DFT results

## Σ51 (117)[1-10] symmetric tilt grain boundary in rock-salt TiC
r²SCAN results
remark: not checked against measurements
work of separation to the crystal's plain, relaxed faces: 3.51 J/m²
work of cleaving the perfect crystal on the boundary's planes: 5.53 J/m²

## gaseous SiI3, name: triiodosilyl radical
ωB97X-D3(BJ) results
harmonic wavenumber (mode 1 of 6 in ascending order): 70 cm-1
harmonic wavenumber (mode 2 of 6 in ascending order): 71 cm-1
harmonic wavenumber (mode 3 of 6 in ascending order): 116 cm-1
harmonic wavenumber (mode 4 of 6 in ascending order): 291 cm-1
harmonic wavenumber (mode 5 of 6 in ascending order): 431 cm-1
harmonic wavenumber (mode 6 of 6 in ascending order): 431 cm-1

## Co(0001) (clean surface), Hf atom (in Cl3Hf; bonded to 3 Cl, and to 2 Co of the surface) of the adsorbed product of the step HfCl4 → HfCl3* + Cl*, coverage 1.19 × 10¹⁴ cm⁻²
PBEsol ΔSCF on r2SCAN+rVV10 geometries results
remark: not checked against measurements; the product may have lower forms; less sure for a transition metal in a compound
core-level Hf 4f7/2 binding-energy shift (relative to Hf bonded to 4 Cl in gaseous HfCl4, after adding the adsorbate-free surface's work function): -3.24 eV

## InSb-I, Ti$_\text{i}$ defect
r2SCAN+rVV10 with HSE06 band edges results
remark: an unsure finite-size correction; a lower state may be missing; spin-orbit coupling matters here, and is left out; less sure for a partly filled d or f shell; a charge may not be stable; this method missed its lab check
transition level above valence band (+3/+2): 0.00 eV
transition level below conduction band (+3/+2): 0.36 eV
transition level above valence band (+2/+1): 0.22 eV
transition level below conduction band (+2/+1): 0.14 eV